Simulation summary

DFT (LDA) gives VZr2Se2S4 in C2/m, No. 12 (remark: doubtful: it includes the strain energy of another functional's geometry) an enthalpy of mixing ΔH_mix from the P-31m end members VZr2S6 and VZr2Se6 of 1.780 meV atom⁻¹. PET-OMat-S (machine-learned potential) gives VZr2Se3S3 in P1, No. 1 (remark: doubtful: it includes the strain energy of another functional's geometry) an enthalpy of mixing ΔH_mix from the P-31m end members VZr2S6 and VZr2Se6 of 2.065 meV atom⁻¹. PET-OMat-S (machine-learned potential) predicts that VZr2Se5S in Cm (remark: doubtful: it includes the strain energy of another functional's geometry) has an enthalpy of mixing ΔH_mix from the P-31m end members VZr2S6 and VZr2Se6 of 0.006 meV atom⁻¹.